DFT-r2SCAN run on CoNi3Si8 [Pm-3m] finished: interband contribution to ε2 at 3 eV = 23, interband contribution to ε2 at 5 eV = 12
DFT-r2SCAN run on Sc5MgAg6 [Immm] finished: elastic constant C44 = 47.0 GPa, elastic constant C55 = 18.8 GPa, elastic constant C66 = 47.7 GPa
DFT-r2SCAN run on MgAu2Zn4 [P42/mnm] finished: DOS(EF) = 0.22 per eV per atom
DFT-HSE06 run on KLi2PS4 [I-42m] finished: computed lowest direct bandgap = 3.53 eV, computed E_gap with SO coupling = 3.52 eV
DFT-r2SCAN run on IrPd2Al3 [P4/mmm] finished: Bader partial charge averaged over Ir sites = -2.54 e, Bader partial charge averaged over Pd sites = -1.73 e, Bader partial charge averaged over Al sites = 2.00 e
DFT-r2SCAN run on Na2PaUO6 [P21/c] finished: formation energy relative to the convex hull = 11 meV per atom, E_coh per atom = 6.33 eV atom⁻¹, density = 7.10 g/cm³, SOC-corrected formation energy = -3.250 eV atom⁻¹
r²SCAN+U run on Sr3NiGe2O8 [P-3m1] finished: hole effective mass in the ab plane = 1.6 m₀, effective hole mass along the crystallographic c axis = 40 m₀
r²SCAN+rVV10 run on C6H6N4 [P2_1/c] finished: formation energy from the elements = -0.04 eV atom⁻¹
DFT-r2SCAN run on Ti3InN [Cmcm] finished: Bader partial charge averaged over Ti sites = 1.15 e, Bader partial charge averaged over In sites = -1.47 e, Bader partial charge averaged over N sites = -2.00 e
DFT-r2SCAN run on La2NiGe2 [C2/m] finished: 5d-projected electron count per La site in the occupied bands = 2.2, occupied La 5d band centre relative to EF = -2.10 eV, 4f-projected electron count per La site in the occupied bands = 0.2, occupied La 4f band centre relative to EF = -1.47 eV, 3d-projected electron count per Ni site in the occupied bands = 8.8, occupied Ni 3d band centre relative to EF = -1.81 eV
DFT-r2SCAN run on NaZnIn(SO4)3 [R3c] finished: Bader partial charge averaged over Na sites = 0.92 e, Bader partial charge averaged over Zn sites = 1.54 e, Bader partial charge averaged over In sites = 2.18 e, Bader partial charge averaged over S sites = 4.13 e, Bader partial charge averaged over O sites = -1.42 e
DFT-r2SCAN run on NbPdGa [I4mm] finished: computed band gap Eg = 0.00 eV